Computed values

[r2SCAN meta-GGA] tetragonal TiNbGa2 (space group No. 123): elastic constant (C11) = 181 GPa, elastic constant (C12) = 129 GPa, elastic constant (C13) = 120 GPa, elastic constant (C33) = 199 GPa, elastic constant (C44) = 115 GPa, elastic constant (C66) = 104 GPa
[r2SCAN meta-GGA] orthorhombic PbIn2S4 (space group No. 62): elastic constant (C11) = 70.9 GPa, elastic constant (C12) = 37.4 GPa, elastic constant (C13) = 49.7 GPa, elastic constant (C22) = 119 GPa, elastic constant (C23) = 60.5 GPa, elastic constant (C33) = 114 GPa
[r2SCAN+rVV10] La6CrGe2Se14 (space group P1): elastic constant (C45) = 1.0 GPa, elastic constant (C46) = -1.3 GPa, elastic constant (C56) = 0.3 GPa
[r2SCAN meta-GGA] monoclinic VMo2S4 (space group No. 12): elastic constant (C11) = 171 GPa, elastic constant (C12) = 44.9 GPa, elastic constant (C13) = 57.6 GPa, elastic constant (C22) = 172 GPa, elastic constant (C23) = 60.4 GPa, elastic constant (C33) = 226 GPa
[r2SCAN meta-GGA] MgInGa (space group F-43m): elastic constant (C11) = 83.2 GPa, elastic constant (C12) = 35.2 GPa, elastic constant (C44) = 29.4 GPa
[r2SCAN+U] monoclinic LaMnF7 (space group No. 14): elastic constant (C46) = -19.4 GPa
[r2SCAN+rVV10] monoclinic K3NdP2S8 (space group No. 14): elastic constant (C44) = 6.5 GPa, elastic constant (C55) = 12.2 GPa, elastic constant (C66) = 6.2 GPa, elastic constant (C15) = 7.8 GPa, elastic constant (C25) = -1.8 GPa, elastic constant (C35) = 7.1 GPa
[r2SCAN meta-GGA] orthorhombic Sr3La3Si4 (space group No. 38): elastic constant (C44) = 26.2 GPa, elastic constant (C55) = 31.0 GPa, elastic constant (C66) = 32.7 GPa
[r2SCAN meta-GGA] tetragonal Hf5Co4Cu (space group No. 123): elastic constant (C11) = 245 GPa, elastic constant (C12) = 89.9 GPa, elastic constant (C13) = 102 GPa, elastic constant (C33) = 241 GPa, elastic constant (C44) = 79.8 GPa, elastic constant (C66) = 78.3 GPa
[r2SCAN meta-GGA] tetragonal Ti2Co2Pd (space group No. 127): elastic constant (C11) = 260 GPa, elastic constant (C12) = 146 GPa, elastic constant (C13) = 113 GPa, elastic constant (C33) = 240 GPa, elastic constant (C44) = 73.5 GPa, elastic constant (C66) = 86.1 GPa
[r2SCAN+rVV10] trigonal AsTe2 (space group No. 164) (remark: elastically unstable): elastic constant (C11) = 75.0 GPa, elastic constant (C12) = 49.1 GPa, elastic constant (C13) = 58.3 GPa, elastic constant (C33) = 77.3 GPa, elastic constant (C44) = 4.1 GPa, elastic constant (C14) = -9.7 GPa
[r2SCAN meta-GGA] hexagonal NaNbSe2 (space group No. 194): elastic constant (C11) = 140 GPa, elastic constant (C12) = 42.4 GPa, elastic constant (C13) = 33.8 GPa, elastic constant (C33) = 119 GPa, elastic constant (C44) = 39.4 GPa
[r2SCAN+rVV10] triclinic Li2Mg[B6O7(OH)6]2·2H2O (space group No. 2): elastic constant (C24) = 8.0 GPa, elastic constant (C25) = 0.7 GPa, elastic constant (C26) = -5.0 GPa, elastic constant (C34) = 11.8 GPa, elastic constant (C35) = 10.5 GPa, elastic constant (C36) = -7.7 GPa
[r2SCAN meta-GGA] rhombohedral Ni4Ga3Al (space group No. 146): elastic constant (C11) = 266 GPa, elastic constant (C12) = 116 GPa, elastic constant (C13) = 123 GPa, elastic constant (C33) = 251 GPa, elastic constant (C44) = 82.7 GPa, elastic constant (C14) = 7.9 GPa
[r2SCAN meta-GGA] Mg2FeCuGa4 (space group Amm2): elastic constant (C44) = 30.0 GPa, elastic constant (C55) = 42.8 GPa, elastic constant (C66) = 39.4 GPa
[r2SCAN meta-GGA] monoclinic Gd4Ga2O9 (space group No. 14): elastic constant (C46) = 2.8 GPa